First-principles data

Crystal, Space group, System, Theory, Remark, Total energy minus that of the P-3m1 configuration in which 20% of pairs are unlike [meV/atom]
W2S3Se, P-6m2, "P-6m2 chemical order, 15% hetero-pairs", GFN1-xTB (tight binding), doubtful: it relaxed to a cell whose proportions differ from the given one's by over 8%, -7.949
W2SSe3, P-3m1, P-3m1 order with 5% unlike pairs, DFT-LDA, doubtful: it includes the strain energy of another functional's geometry, 0.172